First-principles data

Compound; Symmetry; Case; Functional; Exfoliation energy E_exf at the HSE06 level with no vdW term [meV/Å²]
brucite magnesium hydroxide; P-3m1; scheme: MBD-FI, parts: layers; HSE06 without dispersion (on r2SCAN+rVV10's structures); 9.1
alpha-SnS; Pnma; scheme: MBD-FI, parts: layers; HSE06 without dispersion (on r2SCAN+rVV10's structures); 10.6
β-indium monoselenide; -; scheme: MBD-FI, parts: layers; HSE06 without dispersion (on r2SCAN+rVV10's structures); -1.1